Simulation summary

Ta3V3C (space group #227)
functional: r²SCAN
total magnetic moment per atom: 0.00 μ_B/atom

InGa25N4 (space group R-3m)
functional: r²SCAN
calculated density: 5.46 g/cm³
decomposition energy (negative if stable): 202 meV per atom
cohesive energy: 3.06 eV per atom
N(E_F): 0.09 per eV per atom

V6ON5 (space group P-62m)
functional: r²SCAN
ρ_ph(300 K) along the best-conducting direction (r2SCAN): 11.21 μΩ·cm
maximum-to-minimum directional resistivity ratio from the r²SCAN functional: 1.06
phonon-limited resistivity at 77 K from the Ziman formula (r2SCAN): 0.31 μΩ·cm
phonon-limited (1/ρ)(dρ/dT) at room temperature from r2SCAN: 0.511 % per K
r2SCAN Drude scattering time τ at room temperature: 57.6 fs
ħω_p (r²SCAN): 2.70 eV

Zr5Ge3 (space group #193), (0001) surface plane
functional: r²SCAN
surface energy: 1.78 J m-2